According to r2SCAN meta-GGA, a (0 1 0)-oriented GeN4Si2 surface [P21/m, No. 11] (d_slab = 4.4 Å) has a valence band maximum below the vacuum level of 6.12 eV.

According to r2SCAN meta-GGA, a (1 0 0)-oriented Au3Pd surface [I4/mmm, No. 139] (d_slab = 6.1 Å) has a computed E_g of 0.00 eV.

At the DFT (PBEsol) level, nitrogen-site carbon (next to 3 V) in Ga3N8V3 [P-6, No. 174] (1-in-16 replacement) shows a ΔE_sub of 3.23 eV.

According to DFT (PBE), Bi substituting for Mo (site 1 of 2) in VMo2NbO8 [Pmmm] (25% Bi) (remark: doubtful) has a net magnetic moment of the simulation cell (spin only) of 6.082 μB.

According to DFT (PBEsol), Pd3Ru [P63/mmc] has an average DOS within approximately ±0.4 eV of the Fermi level of 1.479 states/eV per atom, a spin polarization P close to the Fermi level of 0.50 % and a maximum spin magnetic moment on a single atom of 1.004 μB.

According to r2SCAN meta-GGA, Si3C [P-4m2] has an average DOS within approximately ±0.4 eV of the Fermi level of 0.085 states/eV per atom.

At the r²SCAN+D3(BJ)-ATM level, a (11-20)-oriented AlGaInP3 surface [P3m1, No. 156] (d_slab = 7.9 Å) shows a conduction band minimum below the vacuum level of 4.02 eV.

According to MACE-MPA-0 (machine-learned potential), Bi2MgNi2Ti [R3m, No. 160] has a single-crystal elastic constant C44 of 40.21 GPa.